DFT results

When an H atom (neighbours Zn at 1.74 Å (which has 3 O), Zn at 1.80 Å (3 O), Ga at 2.15 Å (3 O); nearest O at 2.55 and 2.60 Å) at an O vacancy holding one H (charge 0; as H on metal; the missing O was bonded to 1 Ga and 2 Zn; nearest metals Ga at 1.6 Å, Zn at 1.9 Å, Zn at 1.9 Å, Zn at 2.9 Å and Ga at 3.2 Å) in non-crystalline Ga-Zn oxide of metal composition Ga:Zn = 1:5 is calculated with LAK on r²SCAN geometries (remark: a learned potential made the glass; it may ionize in a larger cell; this form is never the stable one in HSE06), the site-projected s spin magnetisation (PAW sphere) is 0.052 electrons.
When an In atom (neighbours O at 2.06, 2.15 and 2.21 Å; nearest metal In at 3.29 Å; 2.86 Å from the defect) with the most spin in its sphere at an O vacancy holding one H (charge 0; as H on metal; the missing O was bonded to 2 In and 1 Ga; nearest metals Ga at 1.9 Å, In at 2.3 Å, In at 2.4 Å, In at 2.9 Å and Ga at 3.2 Å) in low-density a-InGaZnO$_4$ (ρ = 5.24 g/cm³) is calculated with HSE06 on r²SCAN geometries (remark: a learned potential made the glass; this form is never the stable one in HSE06), the site-projected s spin magnetisation (PAW sphere) is 0.241 electrons, the p-projected spin density integrated over the atomic PAW sphere is 0.046 electrons and the d-orbital spin population in the atom's PAW sphere is 0.008 electrons.
When a Zn atom (neighbours O at 1.90, 1.93, 2.01 and 2.13 Å; nearest metal Ga at 2.96 Å; 6.19 Å from the defect) at an O vacancy holding one H (charge 0; as H on metal; the missing O was bonded to 1 In and 2 Ga; nearest metals Ga at 1.8 Å, Ga at 2.3 Å, Ga at 3.1 Å, In at 3.4 Å and Ga at 3.5 Å) in a-InGaZnO (In:Ga:Zn = 1:2:1) is calculated with LAK on r²SCAN geometries (remark: a learned potential made the glass; this form is never the stable one in HSE06), the site-projected s spin magnetisation (PAW sphere) is 0.003 electrons, the p-projected spin density integrated over the atomic PAW sphere is 0.003 electrons and the d-orbital spin population in the atom's PAW sphere is 0.003 electrons.
We ran r2SCAN on an In atom (neighbours O at 2.06, 2.10, 2.13, 2.13 and 2.17 Å; nearest metal Zn at 2.87 Å; 6.23 Å from the defect) at an O vacancy holding one H (charge 0; as H on metal; the missing O was bonded to 2 In and 1 Ga; nearest metals Ga at 1.8 Å, In at 2.4 Å, In at 2.5 Å, Ga at 3.1 Å and Zn at 3.2 Å) in a-InGaZnO (In:Ga:Zn = 3:1:2) (remark: a learned potential made the glass; it may ionize in a larger cell; this form is never the stable one in HSE06) and found that its site-projected s spin magnetisation (PAW sphere) is 0.003 electrons, its p-projected spin density integrated over the atomic PAW sphere is 0.001 electrons and its d-orbital spin population in the atom's PAW sphere is 0.001 electrons.